| compound | space group | case | functional | remark | highest zone-center phonon frequency [cm⁻¹] |
|---|---|---|---|---|---|
| Ca2AuAs | Fm-3m | - | PET-OMat-S (machine-learned potential) | without LO-TO splitting | 180 |
| SnKFI₂ | P2₁/m | biaxially strained by +1.5% in the (001) plane | HSE06+D3(BJ) | without LO-TO splitting | 411 |